DFT results

r2SCAN+rVV10 predicts that Cs3Rb2Br2Cl3 (space group I4/mmm) has a net moment of 0.00 μB per atom.